compound, functional, result
AlTaO4(010) [Pbcn] on AgCoO2(0001) [P6_3/mmc], r2SCAN+rVV10 with HSE06 band edges, valence band offset (AlTaO4 relative to AgCoO2) -2.97 eV; conduction band offset (AlTaO4 relative to AgCoO2) -0.785 eV
Ga2O3(100) [C2/m] on MgSe(100) [Fm-3m], r2SCAN+rVV10 with HSE06 band edges, valence band offset (Ga2O3 relative to MgSe) -2.62 eV; conduction band offset (Ga2O3 relative to MgSe) -0.986 eV